{"compound": "clean Pt(111)", "system": "O atom (in C4H10AlO; bonded to C and Al, and to Pt of the surface) of the adsorbed product of the step AlMe2(OiPr) → AlMe(OiPr)* + Me*, adsorbate coverage of 0.94 per nm²", "method": "r2SCAN ΔSCF on r2SCAN+rVV10 geometries", "remark": "not checked against measurements; the program warned about the relaxation's electronic state; the product may have lower forms", "core-level O 1s binding-energy shift (relative to O bonded to C and Al in gaseous AlMe2(OiPr), after adding the adsorbate-free surface's work function) [eV]": -0.50, "initial-state part of the O 1s shift (relative to O bonded to C and Al in gaseous AlMe2(OiPr), after adding the adsorbate-free surface's work function) [eV]": 2.47, "final-state (screening) part of the O 1s shift (relative to O bonded to C and Al in gaseous AlMe2(OiPr), after adding the adsorbate-free surface's work function) [eV]": -2.97}